Computed values

When the (001) surface of β-MnO2 (P42/mnm) (7.2 Å film) is calculated with SevenNet-0 (machine-learned potential) (remark: not the ground state), the E_surf is 1.64 J m⁻².
When a 2D slab of Mo2 S1 Se3 (Pmn2₁) (2 layers) is calculated with rev-vdW-DF2 (remark: doubtful), the valence band maximum below the vacuum level is 5.72 eV.
When C5 Mo3 N1 Nb3 (P31m) is calculated with r²SCAN, the formation energy per atom is -0.26 eV atom⁻¹.
When a (101̄0)-oriented Mo1 N2 Ti1 surface (P3̄m1) (4.9 Å film) is calculated with LDA, the mean nearest-neighbour distance is 2.019 Å, the vertical distance between the film's topmost and bottommost nuclei is 3.609 Å and the shortest interatomic distance is 1.940 Å.
When a (1 0 0)-oriented La2 Sb1 surface (I4/mmm) (4.7 Å film) is calculated with GGA-PBEsol, the electronic density of states near the Fermi level (within about 0.2 eV) is 1.770 states/eV per atom.
When the (11-20) surface of In2PSb (P3m1) (6.7 Å film) is calculated with PET-OMat-S+D3(BJ) (machine-learned potential), the E_surf is 0.54 J m⁻².
We ran r²SCAN+rVV10 on an I(Cl) center (site 4 of 4) in Cl8 Hf1 Ti1 (P2) (1 in 24) (remark: doubtful: it includes the strain energy of another functional's geometry) and found that its substitutional energy is 1.13 eV.
We ran r²SCAN on a neutral V(Sb) center (next to 3 Ga and 1 In) in As2 Ga1 In2 Sb1 (P3m1) (36-atom cell) and found that its mean radial displacement of the defect's first coordination shell (positive outward) is -0.693 Å and its maximum displacement of a host atom from its unrelaxed position is 2.883 Å.